First-principles data

r2SCAN meta-GGA predicts that LiSi8 (Pmm2, #25) has a magnetization M of 0.00 Bohr magnetons per atom.
r2SCAN meta-GGA gives NaAu4Cd2 (I4/mmm, #139) an enthalpy of formation of -0.28 eV atom⁻¹.
r2SCAN meta-GGA gives TlAgTe (Pnma, #62) a magnetization M of 0.00 Bohr magnetons per atom.
r2SCAN meta-GGA gives Ba2GaTaO6 (Fm-3m, #225) an ε_s of 28.3.